Calculated properties

* Ga5As3Te3 [Pmm2, #25], Cd dopant on a Ga site (CdGa) (next to 3 As and 1 Te), 1 in 15: DFT (r2SCAN) substitution energy E_sub 0.41 eV
* La2Ni3CuAs4 [P-4m2, #115]: r2SCAN+rVV10 DOS near EF (about ±0.4 eV) 0.374 states/eV per atom
* Sr2FeMoO6 [I4/m], (100) surface, 8.3 Å film: DFT (LDA) (remark: doubtful: it includes the strain energy of another functional's geometry) surface energy 1.48 J/m²
* Hf4AuGaN2 [P-6m2]: MACE-MPA-0 (machine-learned potential) average volume per atom 15.6 Å³ per atom
* Y3PdZn3Si2 [P31m], neutral Pd interstitial, 27-atom cell: DFT (r2SCAN) greatest distance moved by any host atom 0.519 Å
* TaSnPtS6, neutral S vacancy (next to 1 Pt and 2 Sn) in a sheet, 27-atom cell: DFT-PBEsol DOS near EF (about ±0.4 eV) 0.258 states/eV per atom
* NaLi2BiBr6 [R3, #146], neutral Bi self-interstitial (Bi_i), 40-atom cell, from the pure elements: MACE-MPA-0 (machine-learned potential) defect formation enthalpy ΔHf 1.11 eV
* TaRh2Al [P4/mmm], (110) surface, 4.1 Å film: DFT (r2SCAN) work function 4.50 eV